## substitutional F at the O site in amorphous InGaZnO4 quenched at 3 K/ps, O site, original bond lengths 1.97 Å (Zn) and 2.10, 2.27, 2.45 Å (In)
r2SCAN results
remark: a learned potential made the glass; not checked against measurements; one site in one model; includes a lasting rearrangement of the glass
(1+/1-) thermodynamic transition level below the conduction band edge: -0.65 eV

## α-cristobalite SiO2(101) with 4.9 single silanols per nm², surface Si atom (bonded to 4 O; 2.9 Å below the surface's top heavy atom; one of 4 alike)
r²SCAN on r²SCAN+rVV10 geometries results
ground-state partial charge on Si from Bader analysis: 3.23 e
atoms-in-molecules (AIM) charge on Si with the core vacancy present and its charge counted: 3.51 e

## Mo(CH2CHCCH2)(a) → Mo(a) + CH2CHCCH2(a) on the (110) face of molybdenum
harmonic transition-state theory on RPBE//rev-vdW-DF2 results
300 °C reverse rate constant per site at unit coverages, log10(k/s⁻¹): 6.8

## bare Ru(0001), Cl atom (bonded to Si) of intact adsorbed Si(nPr)Cl3, coverage 0.99 per nm²
r²SCAN on r²SCAN+rVV10 geometries results
remark: at best metastable, as a reacted form is lower; the hole is probably overscreened in this small cell; a charge-transfer final state, so the main line may lie higher
atoms-in-molecules (AIM) charge on Cl with the core vacancy present and its charge counted: -0.10 e
adsorbate Bader electron gain in the core-hole state (overstates charge transfer): 0.64

## clean monoclinic ZrO2(-111) substrate after B2H6 adsorption, molecular adsorbate, areal density 0.75 nm⁻²
RPBE-D3//r²SCAN+rVV10 results
remark: not checked against measurements; at best metastable, as a reacted form is lower in r2SCAN+rVV10
adsorbate binding energy Eb (more negative = stronger binding): -0.50 eV

## Si, Be on a lattice site, charge -2, atom: Si with 1 Be at 2.21 Å and 3 Si at 2.36 Å, 2.2 Å from the defect
PBEsol ΔSCF on r²SCAN geometries results
remark: such values missed their lab check; one k-point can split like atoms by about 0.3 eV; the frozen core may make Si's shifts 10 to 20% too large
ΔBE(Si 2p) vs. defect-free bulk: -1.13 eV

## amorphous mixed oxide of indium, gallium and zinc in the atomic proportions 1:3:6, Ga atom (with a share of the trapped electrons; neighbours O at 1.80, 1.81 and 1.83 Å; nearest metal Zn at 3.08 Å; 2.48 Å from the defect) at an O vacancy (charge 0; the missing O was bonded to 1 Ga and 3 Zn; nearest metals Zn at 1.4 Å, Zn at 1.6 Å, Zn at 2.0 Å, Ga at 2.5 Å and Zn at 2.9 Å)
r²SCAN ΔSCF results
remark: not checked against measurements; a learned potential made the glass
Ga 2p core-level binding energy shift relative to the Ga average in the defect-free film: 0.69 eV

## amorphous HfO2 with 6.7 OH/nm², H2O adsorbed on a full inhibitor layer of ethanethiol (bound by EtSH + OH* → C2H5S* + H2O; 3.3 per nm²), A = 1.19 nm² per cell
r²SCAN+rVV10 results
remark: one patch of a glass that a learned potential made; the reference surface relaxed to a lower form
minimum O(molecule)–Hf(surface) distance: 2.45 Å
minimum H(molecule)–O(surface) distance: 2.25 Å
Bader net charge of the adsorbate: 0.02 e

## fluorite-type CoSi2 (Fm-3m), Nb on Co's site next to a vacancy of Co, in the lowest form on its migration path
PBEsol results
remark: a rival form or path lies close; not checked against measurements
lowest eigenvalue of the elastic dipole tensor (positive for lattice expansion): 7.0 eV
second-largest principal component of the elastic dipole tensor (positive if the defect expands the lattice): 12.3 eV
largest eigenvalue of the defect force-dipole tensor (positive when the defect expands the lattice): 12.5 eV

## the gas-phase dissociative ionization e⁻ + Ru(O)H → RuH + O⁺ + 2 e⁻
B2GP-PLYP-D3(BJ)//ωB97X-D3(BJ) results
remark: not checked against measurements
Eth (thermochemical, 0 K): 18.76 eV

## ZnO, Se-on-O substitution, neutral charge state, isotropic average
HSE06 (partly with r²SCAN force constants) + T-matrix and Boltzmann transport results
remark: the same calculation in r2SCAN missed its lab check
critical defect concentration for a 10% drop in κL at room temperature: 1.1e+19 cm⁻³
critical defect concentration for a 50% drop in κL at room temperature: 2.6e+20 cm⁻³

## bare Cu(111) surface, reaction [C2H2O2]H* + RuO4 → [C2H2O2]ORuO2(OH)* at a full inhibitor layer of acetic acid (bound by AcOH → C2H3O2* + ½ H2; 6.7 per nm²), A = 1.48 nm² per cell
r²SCAN+rVV10 results
remark: not checked against measurements; from a constrained structure, not a true saddle
apparent barrier (transition state vs. separated reactants): -0.72 eV

## ZrHfO4 (P2_1, No. 4), Au-on-Zr substitution, ordered alloy
DD-RSH-CAM results
full width at half maximum of the emission band at room temperature for electron capture at charge -1: 0.84 eV

## (0001)-oriented α-Al2O3 with its surface hydroxylated to 15.3 bridging OH per nm², C atom (in C2H6AlO; bonded to 2 H, C and Al) of the adsorbed product of the step O-AlEt2* + H2O → O-AlEt(OH)* + C2H6 (earlier: AlEt3 monomer binds at O-H and loses Et as C2H6), coverage 0.73 × 10¹⁴ cm⁻²
r²SCAN ΔSCF on r²SCAN+rVV10 geometries results
remark: not checked against measurements; the product may have lower forms
C 1s core-level shift vs. C bonded to 2 H, C and Al in gas-phase Al(C2H5)3: -1.50 eV
initial-state part of the C 1s shift (relative to C bonded to 2 H, C and Al in gaseous AlEt3): -0.81 eV
final-state (screening) part of the C 1s shift (relative to C bonded to 2 H, C and Al in gaseous AlEt3): -0.69 eV

## clean Si(001)-2x1, one subsurface Sn just under the site, reaction SiH4(g) → SiH3* + H* (dissociative adsorption) at the two atoms of one dimer (bare Si and bare Si), A = 2.36 nm² per surface cell
r²SCAN+rVV10 results
remark: not checked against measurements
E_ads before reaction (negative = bound): -0.38 eV
reaction energy from separated reactants to product: -2.26 eV

## GaN(0001), with three Cl for every four top Ga atoms, etch step *GaCl2 + *N + HF(g) + HF(g) → *GaCl2-F + *N-H + HF(g) (HF splitting its H-F bond over GaCl2 and N, with a second HF as the proton's relay), surface area of 1.05 nm² per cell
rev-vdW-DF2//r²SCAN+rVV10 results
remark: not checked against measurements; other bonds change too; the polar slab has an unscreened field
ΔE (separated reactants → separated products, best site): 0.58 eV

## bare TiN(100), MoO2Cl2 adsorbed on a full inhibitor layer of trichloro(propyl)silane (bound by Si(nPr)Cl3 → SiC3H7Cl2* + Cl*; 1.7 per nm²), less one molecule per cell,, 1.78 nm² cell
transition-state theory on r²SCAN+rVV10 results
remark: not checked against measurements; its electronic state is in doubt; with estimated vibrations
Arrhenius activation energy Ea,des for desorption of the intact molecule, T = 400 °C: 4.24 eV
lg(A/s⁻¹) for desorption of the undissociated molecule, T = 400 °C: 19.1
log10 of the first-order rate constant for molecular desorption in s⁻¹ at 250 °C: -21.7
log10 of the first-order rate constant for molecular desorption in s⁻¹ at 400 °C: -12.6
log10 of the first-order rate constant for molecular desorption in s⁻¹ at 550 °C: -6.8

## GaAs (F-43m, No. 216), Fe_Ga substitutional defect at a 30° Shockley partial with Ga core, Burgers vector 1/6⟨112⟩, line along ⟨110⟩, glide plane (111), core structure: glide set, with its core atoms paired along the line, one defect per 16.0 Å of line
r2SCAN results
remark: this method missed its lab check in Si; includes the potential of a charged line, which depends on the cell
defect–dislocation interaction energy, attraction counted as positive, Fermi energy 0.18 eV above the valence band edge: 0.39 eV
defect–dislocation interaction energy, attraction counted as positive, Fermi energy 0.88 eV above the valence band edge: 0.13 eV

## ZrTe3 (P2_1/m, No. 11), r2SCAN-optimized geometry with lattice parameters b < a < c
r²SCAN+SOC + Boltzmann transport with a constant relaxation time results
remark: the same calculation in r2SCAN missed its lab check on Hall coefficients for a constant mean free path; without dispersion, so weakly bound layers or chains may lie too far apart; a component's sign depends on the scattering that is assumed; so anisotropic that a polycrystal's value can lie far from the mean; numerically unsure, as it hardly conducts in one direction
orientationally averaged weak-field ordinary Hall coefficient at 295 K: 0.390 ×10⁻¹⁰ m³/C

## extra Zn atom in amorphous SiOₓ with x = 1.5, q = +2, ensemble mean over amorphous models, lowest-energy site in each
r2SCAN results
remark: this method missed its lab check; the glass is a bond-switching model
minimum interatomic distance to Zn: 2.05 Å

## a Si dangling bond (backed by three Si) near the interface of Si2N2O on Si(001), 1.0 Å into the Si from interface 2
HSE06 results
remark: one site in one model
total spin magnetic moment (q = +1): 0.00 Bohr magnetons
closest-neighbor bond length of the Si atom, to another Si, charge state +1: 2.321 Å
intrinsic atomic orbital (IAO) partial charge of Si in charge state +1: 0.24 e

## gas-phase reaction GaMe2Cl + H2O → GaMeCl(OH) + CH4
PBE0-D3(BJ) results
remark: not checked against measurements
ΔH_rxn at 298 K: -65.9 kJ/mol
entropy of reaction at 298 K and 1 bar: -14 J/(mol K)

## gas-phase reaction [Ga(vinyl)Cl2]2 → 2 Ga(vinyl)Cl2
ωB97M-V//PBE0-D3(BJ) results
remark: not checked against measurements
ΔH_diss(298 K): 90.6 kJ/mol
free energy change ΔG for the reaction at 298 K, 1 bar: 36 kJ/mol
free energy change ΔG for the reaction at 500 K, 1 bar: -4 kJ/mol
free energy change ΔG for the reaction at 700 K, 1 bar: -44 kJ/mol

## adsorbed PF3 on Si-terminated PtSi(011), with lattice axes ordered b < a < c, in-plane cell area 1.58 nm²
rev-vdW-DF2 results
work function Φ at 0.6 nm⁻²: 5.03 eV
average QTAIM (Bader) charge per adsorbate at 0.6 nm⁻²: 0.10 e
work function Φ at 5.1 nm⁻²: 5.63 eV
average QTAIM (Bader) charge per adsorbate at 5.1 nm⁻²: -0.05 e